DFT results

Within rev-vdW-DF2, solid Fe2(C3H6Se2)(CO)6 (C3H6Se2 has SMILES [Se-]CCC[Se-]) (molecular crystal, space group P21, 2 formula units per primitive cell, an ordered model of a disordered crystal) is found to have a mean bond length ⟨d(Fe–C)⟩ of 1.766 Å, a mean bond length ⟨d(Fe–Se)⟩ of 2.383 Å, an average Fe-Fe separation across bridges of 2.566 Å, a min. intermol. C-H dist. of 2.71 Å, a min. intermol. O-H dist. of 2.52 Å and a min. intermol. Se-H dist. of 2.94 Å.